Computed values

1. monoclinic PbWO4 (P2/c, No. 13): r2SCAN with spin-orbit coupling valence-band-edge spin splitting calculated with r²SCAN 0.000 meV, valence-band-edge Rashba constant calculated with r²SCAN 0.00 eV Å, CBM spin splitting (r2SCAN) 0.000 meV, r2SCAN Rashba coefficient α_R at the CBM 0.00 eV Å, valley splitting Δ_v of the valence band edge at the r²SCAN level 0.000 meV
2. trigonal CdS (P3m1, No. 156): r2SCAN with spin-orbit coupling valence-band-edge spin splitting calculated with r²SCAN 0.000 meV, valence-band-edge Rashba constant calculated with r²SCAN 0.03 eV Å, CBM spin splitting (r2SCAN) 0.000 meV, r2SCAN Rashba coefficient α_R at the CBM 0.04 eV Å, valley splitting Δ_v of the valence band edge at the r²SCAN level 0.000 meV
3. monoclinic RbBr3 (P21, No. 4): r2SCAN with spin-orbit coupling valence-band-edge spin splitting calculated with r²SCAN 16 meV, valence-band-edge Rashba constant calculated with r²SCAN 0.15 eV Å, proportion of spin along one axis at the top of the valence band (r2SCAN meta-GGA) 90 %, r²SCAN-calculated overall uniaxial share of spin polarisation at the valence band edge 81 %, CBM spin splitting (r2SCAN) 28 meV
4. rhombohedral YInS2 (R-3m, No. 166): r2SCAN with spin-orbit coupling valence-band-edge spin splitting calculated with r²SCAN 0.000 meV, valence-band-edge Rashba constant calculated with r²SCAN 0.00 eV Å, CBM spin splitting (r2SCAN) 0.000 meV, r2SCAN Rashba coefficient α_R at the CBM 0.00 eV Å, valley splitting Δ_v of the valence band edge at the r²SCAN level 0.000 meV
5. KBa4Nb3S12 (P-1): r2SCAN with spin-orbit coupling valence-band-edge spin splitting calculated with r²SCAN 0.000 meV, valence-band-edge Rashba constant calculated with r²SCAN 0.00 eV Å, CBM spin splitting (r2SCAN) 0.000 meV, r2SCAN Rashba coefficient α_R at the CBM 0.00 eV Å, valley splitting Δ_v of the valence band edge at the r²SCAN level 0.000 meV
6. tetragonal LiI3 (P42/m, No. 84): r2SCAN with spin-orbit coupling valence-band-edge spin splitting calculated with r²SCAN 0.000 meV, valence-band-edge Rashba constant calculated with r²SCAN 0.00 eV Å, CBM spin splitting (r2SCAN) 0.000 meV, r2SCAN Rashba coefficient α_R at the CBM 0.00 eV Å, valley splitting Δ_v of the valence band edge at the r²SCAN level 0.000 meV
7. trigonal CsBi(SO4)2 (P-3, No. 147): r2SCAN with spin-orbit coupling valence-band-edge spin splitting calculated with r²SCAN 0.000 meV, valence-band-edge Rashba constant calculated with r²SCAN 0.00 eV Å, CBM spin splitting (r2SCAN) 0.000 meV, r2SCAN Rashba coefficient α_R at the CBM 0.00 eV Å, valley splitting Δ_v of the valence band edge at the r²SCAN level 0.000 meV
8. LuHS (P63/mmc): r2SCAN with spin-orbit coupling valence-band-edge spin splitting calculated with r²SCAN 0.000 meV, valence-band-edge Rashba constant calculated with r²SCAN 0.00 eV Å, CBM spin splitting (r2SCAN) 0.000 meV, r2SCAN Rashba coefficient α_R at the CBM 0.00 eV Å, valley splitting Δ_v of the valence band edge at the r²SCAN level 0.000 meV
9. orthorhombic BiSbS2I2 (Pmn21, No. 31): r2SCAN with spin-orbit coupling valence-band-edge spin splitting calculated with r²SCAN 79 meV, CBM spin splitting (r2SCAN) 11 meV, valley splitting Δ_v of the valence band edge at the r²SCAN level 0.000 meV
10. BaPbZr2O6 (R3): r2SCAN with spin-orbit coupling valence-band-edge spin splitting calculated with r²SCAN 4 meV, spin-orbit split-off energy Δ_SO of the conduction band in r2SCAN 0.074 eV, CBM spin splitting (r2SCAN) 7 meV, r2SCAN Rashba coefficient α_R at the CBM 0.17 eV Å, single-axis share of the spin texture at the conduction band minimum in r²SCAN 50 %
11. tetragonal MgIn2Te4 (I-42m, No. 121): r2SCAN with spin-orbit coupling valence-band-edge spin splitting calculated with r²SCAN 1 meV, valence-band-edge Rashba constant calculated with r²SCAN 0.18 eV Å, CBM spin splitting (r2SCAN) 2 meV, r2SCAN Rashba coefficient α_R at the CBM 0.25 eV Å, single-axis share of the spin texture at the conduction band minimum in r²SCAN 50 %
12. monoclinic KGeI3 (Cc, No. 9): r2SCAN with spin-orbit coupling valence-band-edge spin splitting calculated with r²SCAN 10 meV, CBM spin splitting (r2SCAN) 9 meV, r2SCAN Rashba coefficient α_R at the CBM 0.08 eV Å, single-axis share of the spin texture at the conduction band minimum in r²SCAN 74 %, overall single-axis fraction of the CBM spin texture (r2SCAN) 74 %
13. Hg2AsCl (Pmma): r2SCAN with spin-orbit coupling valence-band-edge spin splitting calculated with r²SCAN 0.000 meV, valence-band-edge Rashba constant calculated with r²SCAN 0.00 eV Å, CBM spin splitting (r2SCAN) 0.000 meV, r2SCAN Rashba coefficient α_R at the CBM 0.00 eV Å, valley splitting Δ_v of the valence band edge at the r²SCAN level 0.000 meV
14. orthorhombic Ag2HgSI2 (Cmc21, No. 36): r2SCAN with spin-orbit coupling valence-band-edge spin splitting calculated with r²SCAN 17 meV, valence-band-edge Rashba constant calculated with r²SCAN 0.18 eV Å, proportion of spin along one axis at the top of the valence band (r2SCAN meta-GGA) 91 %, r²SCAN-calculated overall uniaxial share of spin polarisation at the valence band edge 90 %, CBM spin splitting (r2SCAN) 0.000 meV
15. RbAl3Te5 (Cm): r2SCAN with spin-orbit coupling valence-band-edge spin splitting calculated with r²SCAN 6 meV, valence-band-edge Rashba constant calculated with r²SCAN 0.05 eV Å, proportion of spin along one axis at the top of the valence band (r2SCAN meta-GGA) 66 %, r²SCAN-calculated overall uniaxial share of spin polarisation at the valence band edge 65 %, CBM spin splitting (r2SCAN) 2 meV
16. Li2Hg2S3 (I-4m2): r2SCAN with spin-orbit coupling valence-band-edge spin splitting calculated with r²SCAN 6 meV, valence-band-edge Rashba constant calculated with r²SCAN 0.26 eV Å, CBM spin splitting (r2SCAN) 1 meV, r2SCAN Rashba coefficient α_R at the CBM 0.14 eV Å, single-axis share of the spin texture at the conduction band minimum in r²SCAN 50 %
17. triclinic LiZnI7 (P1, No. 1): r2SCAN with spin-orbit coupling valence-band-edge spin splitting calculated with r²SCAN 24 meV, valence-band-edge Rashba constant calculated with r²SCAN 0.24 eV Å, proportion of spin along one axis at the top of the valence band (r2SCAN meta-GGA) 99 %, r²SCAN-calculated overall uniaxial share of spin polarisation at the valence band edge 98 %, CBM spin splitting (r2SCAN) 24 meV
18. Na4BaAs2 (R-3m): r2SCAN with spin-orbit coupling valence-band-edge spin splitting calculated with r²SCAN 0.000 meV, valence-band-edge Rashba constant calculated with r²SCAN 0.00 eV Å, CBM spin splitting (r2SCAN) 0.000 meV, r2SCAN Rashba coefficient α_R at the CBM 0.00 eV Å, valley splitting Δ_v of the valence band edge at the r²SCAN level 0.000 meV
19. Zr3Po3I2Cl12 (P2): r2SCAN with spin-orbit coupling valence-band-edge spin splitting calculated with r²SCAN 276 meV, r2SCAN k-linear spin-splitting coefficient at the VBM 2.04 eV Å, proportion of Rashba-type spin texture at the VB edge calculated with r²SCAN 8 %, proportion of spin along one axis at the top of the valence band (r2SCAN meta-GGA) 100 %, r²SCAN-calculated overall uniaxial share of spin polarisation at the valence band edge 100 %
20. Sr2Pb2TeBr6 (Imm2): r2SCAN with spin-orbit coupling valence-band-edge spin splitting calculated with r²SCAN 178 meV, CBM spin splitting (r2SCAN) 178 meV, r2SCAN Rashba coefficient α_R at the CBM 1.00 eV Å, valley splitting Δ_v of the valence band edge at the r²SCAN level 178 meV
21. Cs4PbSe3 (Cm): r2SCAN with spin-orbit coupling valence-band-edge spin splitting calculated with r²SCAN 1 meV, valence-band-edge Rashba constant calculated with r²SCAN 0.03 eV Å, CBM spin splitting (r2SCAN) 45 meV, r2SCAN Rashba coefficient α_R at the CBM 0.29 eV Å, single-axis share of the spin texture at the conduction band minimum in r²SCAN 72 %
22. cubic Rb2TiBr6 (Fm-3m, No. 225): r2SCAN with spin-orbit coupling valence-band-edge spin splitting calculated with r²SCAN 0.000 meV, valence-band-edge Rashba constant calculated with r²SCAN 0.00 eV Å, CBM spin splitting (r2SCAN) 0.000 meV, r2SCAN Rashba coefficient α_R at the CBM 0.00 eV Å, valley splitting Δ_v of the valence band edge at the r²SCAN level 0.000 meV
23. BaSb2O4 (C2/m): r2SCAN with spin-orbit coupling valence-band-edge spin splitting calculated with r²SCAN 0.000 meV, valence-band-edge Rashba constant calculated with r²SCAN 0.00 eV Å, CBM spin splitting (r2SCAN) 0.000 meV, r2SCAN Rashba coefficient α_R at the CBM 0.00 eV Å, valley splitting Δ_v of the valence band edge at the r²SCAN level 0.000 meV
24. rhombohedral LuBr3 (R-3, No. 148): r2SCAN with spin-orbit coupling valence-band-edge spin splitting calculated with r²SCAN 0.000 meV, valence-band-edge Rashba constant calculated with r²SCAN 0.00 eV Å, CBM spin splitting (r2SCAN) 0.000 meV, r2SCAN Rashba coefficient α_R at the CBM 0.00 eV Å, valley splitting Δ_v of the valence band edge at the r²SCAN level 0.000 meV
25. AgHgGaSe3 (C2221): r2SCAN with spin-orbit coupling valence-band-edge spin splitting calculated with r²SCAN 104 meV, valence-band-edge Rashba constant calculated with r²SCAN 0.59 eV Å, proportion of spin along one axis at the top of the valence band (r2SCAN meta-GGA) 77 %, r²SCAN-calculated overall uniaxial share of spin polarisation at the valence band edge 64 %, CBM spin splitting (r2SCAN) 0.000 meV